First-principles data

InGa2AlSb4 in I-4
functional: DFT (PBEsol)
volume: 30.1 Å³/atom

zinc telluride, -0.5% (001) biaxial strain
functional: r2SCAN meta-GGA
energy relative to the unstrained cell: 0.309 meV/atom
mean in-plane stress, positive in tension: -0.349 GPa

rhombohedral Ga4Al3Sb7 in R3m, #160
functional: PET-OMAD-S (machine-learned potential)
lowest optical phonon at the zone centre (negative if imaginary): 26.15 cm⁻¹
mean lattice thermal conductivity at 300 K: 22.88 W/(m K)
lattice thermal conductivity across the c axis at 300 K: 24.38 W/(m K)
lattice thermal conductivity along the c axis at 300 K: 19.86 W/(m K)
mean lattice thermal conductivity at 300 K with a single isotope of each element: 23.27 W/(m K)

tetragonal MgAl2Se4 in I-42m, #121, +3% (001) biaxial strain
functional: r2SCAN+D3(BJ)
volume: 25.5 Å³/atom